Computed values

## silicon, complex of substitutional Ga and a Si vacancy (GaSi–VSi), charge -1, spin 1, about C3v symmetry, nucleus: Si with 3 Si at 2.37 Å, with the most spin, mean of 3 alike
DD-PBE0 on HSE06 geometries results
remark: the isotropic part lacks core polarization
²⁹Si a_iso: -208 MHz
silicon-29 dipolar hyperfine coupling constant (A∥ − A_iso)/2: -17.5 MHz

## 4H-silicon carbide, complex of the N interstitial and the N interstitial (N_i–N_i), 4H polytype, charge +1, spin 1/2, about C1 symmetry, nucleus: Si with 2 N at 1.67 to 1.73 Å and 3 C at 1.79 to 2.24 Å, 1.67 Å from the atom with the most spin
hybrid DFT (HSE06) results
remark: this charge is never the stable one; the isotropic part lacks core polarization
²⁹Si a_iso: 23.3 MHz
silicon-29 dipolar hyperfine coupling constant (A∥ − A_iso)/2: -0.95 MHz

## beta-silicon nitride, complex of antisite Si on the N sublattice and a N vacancy (SiN–VN), charge +1, spin 1/2, on the N site with 3 Si at a mean 1.73 Å and the N site with 3 Si at a mean 1.74 Å, about C1 symmetry, nucleus: Si with 2 N at 1.79 to 1.82 Å and 1 Si at 2.22 Å, 2.62 Å from the atom with the most spin
PBEsol on HSE06 geometries results
remark: the isotropic part lacks core polarization
²⁹Si a_iso: 21.8 MHz
silicon-29 dipolar hyperfine coupling constant (A∥ − A_iso)/2: -10.6 MHz

## zincblende Si0.5Ge0.5 [F-43m, No. 216], complex of a Si vacancy and the H interstitial (V_Si–H_i), an ordered alloy, charge 0, spin 1/2, about Cs symmetry, nucleus: Si with 4 Ge at 2.40 to 2.41 Å, 6.08 Å from the atom with the most spin, mean of 2 alike
r2SCAN on HSE06 geometries results
remark: the isotropic part lacks core polarization
²⁹Si a_iso: -14.4 MHz
silicon-29 dipolar hyperfine coupling constant (A∥ − A_iso)/2: -2.50 MHz

## low quartz (silica), complex of C incorporated on the O sublattice and N incorporated on the O sublattice (CO–NO), charge 0, spin 1/2, about C1 symmetry, nucleus: Si with 3 O at 1.62 to 1.64 Å and 1 C at 1.87 Å, 1.87 Å from the atom with the most spin
r2SCAN on HSE06 geometries results
remark: the isotropic part lacks core polarization
²⁹Si a_iso: 32.5 MHz
silicon-29 dipolar hyperfine coupling constant (A∥ − A_iso)/2: -3.32 MHz

## disilicon dinitride oxide [Cmc21, No. 36], Fe incorporated on the Si sublattice (FeSi), charge -1, spin 5/2, about C1 symmetry, nucleus: Si with 1 O at 1.63 Å and 3 N at 1.67 to 1.74 Å, 2.99 Å from the atom with the most spin
r2SCAN on HSE06 geometries results
remark: the isotropic part lacks core polarization
²⁹Si a_iso: -2.94 MHz
silicon-29 dipolar hyperfine coupling constant (A∥ − A_iso)/2: -0.51 MHz

## zircon (ZrSiO4), O vacancy (VO), charge -1, spin 1/2, about Cs symmetry, nucleus: Si with 3 O at 1.68 to 1.69 Å, 3.25 Å from the atom with the most spin
PBEsol on HSE06 geometries results
remark: the isotropic part lacks core polarization
²⁹Si a_iso: 39.8 MHz
silicon-29 dipolar hyperfine coupling constant (A∥ − A_iso)/2: -3.71 MHz